Computed values

compound; space group; case; method; remark; result
Mg₃AlB₈; No. 191; neutral H interstitial, 48-atom cell, from the pure elements; DFT (PBEsol); -; formation energy E_f 0.67 eV
Cs₂NaFeH₆; No. 164; (11-20)-oriented surface, 9.2 Å film; HSEsol; doubtful: this k-mesh is coarse for a metal; ionisation energy 3.67 eV
Mn₂GeSe₄; No. 121; -; MGGAC; not the ground state; net magnetic moment μ 1.43 μ_B/atom
Ir2CoAl3; P4/mmm; neutral Co-on-Ir antisite, 24-atom cell, from the pure elements; r2SCAN meta-GGA; -; formation energy E_f 1.13 eV
CdMg₄ZnO₆; No. 8; -; DFT-LDA; doubtful; directionally averaged hole effective mass (harmonic mean) 2.308 m_e
Cd6S4TeSe; C2; -; DFT (PBEsol); -; atomic volume 21.5 Å3/atom
PdAuCu2Sn2; Imma; -; PET-OMat-S (machine-learned potential); -; bulk modulus 92 GPa
hexalithium uranate; No. 166; (10-11)-oriented surface, 10.3 Å film; HSE06 hybrid DFT; -; calculated band gap 4.15 eV
YBiSe; No. 129; (100)-oriented surface, 4.2 Å film; r2SCAN meta-GGA; -; ionisation energy 4.90 eV
BaSbH; No. 1; substitutional Si on the Sb site (7-fold site), 1 in 12; SOGGA11-X; -; max. atomic spin moment ms 0.173 Bohr magnetons
Cd4Se3Te; P-4m2; neutral Te-on-Se antisite (site 2 of 2), 32-atom cell, from the pure elements; r2SCAN meta-GGA; -; formation energy E_f 0.47 eV
ordered Hf₀.₇₅Zr₀.₂₅Si₂; No. 8; -; WC; -; DOS within ~0.4 eV of EF 0.294 states/eV per atom
MnCr₂GeSe₆; No. 146; neutral Cr vacancy (site 1 of 2), 30-atom cell; r2SCAN meta-GGA; -; "average nearest-neighbor outward relaxation at the defect site 0.042 angstrom; maximum change in position of a host atom 0.176 angstrom"
Al6C3N2; R-3m; H substituting for C (4-fold site), 1 in 9; vdW-DF; doubtful: it includes the strain energy of another functional's geometry; substitution energy E_sub 2.41 eV
Zr₆N₂O; No. 58; neutral N vacancy, 36-atom cell; HISS; -; DOS within ~0.4 eV of EF 0.432 states/eV per atom
MgYPd4Sn2; R-3m; (10-10) surface, 4.0 Å film; r²SCAN+SOC; doubtful: it includes the strain energy of another functional's geometry; surface energy per unit area 1.18 J/m²
Ba₂LaAu; No. 99; (110)-oriented surface, 13.8 Å film; r2SCAN meta-GGA; -; DOS within ~0.2 eV of EF 1.341 states/eV per atom
Bi₂PoSe₂; No. 160; 2D sheet, 1 layer; rVV10; -; directionally averaged hole effective mass (harmonic mean) 0.160 m_e
ordered W₀.₈Mo₀.₂C; No. 187; -; r²SCAN+SOC; -; DOS within ~0.4 eV of EF 0.158 states/eV per atom
MgRh₄ZnGa₂; No. 123; neutral Ga vacancy (site 2 of 2), 32-atom cell, from the pure elements; rev-vdW-DF2; doubtful: it includes the strain energy of another functional's geometry; formation energy E_f 3.99 eV
CaAgGa₄; No. 12; (001)-oriented surface, 15.5 Å film; r²SCAN+D3(BJ)-ATM; -; surface energy per unit area 1.16 J/m²
β-W-type Nb₃In; -; substitutional vanadium on the In site, 1 in 8; r²SCAN+rVV10; -; DOS within ~0.4 eV of EF 1.121 states/eV per atom
CdHg₂Zn₂Se₅; No. 119; (100)-oriented surface, 4.2 Å film; DFT (PBEsol); -; surface energy per unit area 0.24 J/m²
IrSn; No. 164; substitutional Ge on the Sn site, 1 in 18; HSE06 hybrid DFT; -; DOS within ~0.4 eV of EF 0.293 states/eV per atom